Simulation summary

Ce-doped polar orthorhombic HfO2 (Pca2₁) with Ce on 12.5% of cation sites, (001) film at 0% biaxial strain, one quasi-random Hf28Ce4O64 cell, uniform polarization reversal through the tetragonal structure / DFT-PBEsol (remark: not checked against measurements) / switching barrier Eb: 56.0 meV per formula unit / energy of the switched state referenced to the as-built state, dopants staying on the same sites: 3.4 meV per formula unit / spontaneous polarisation along c, taken as half the switched charge: 48.7 μC cm⁻²
polar orthorhombic (Pca21) ZrO2 with Zn on 3.12% of the cation sites and compensating vacancies on 1.56% of the O sites, (001) film at 0% biaxial strain, one quasi-random Zr31ZnO63 cell, uniform polarization reversal with the polar and spacer layers swapping roles / HSE06 on r2SCAN+rVV10 geometries (remark: not checked against measurements) / switching barrier Eb: 35.9 meV per formula unit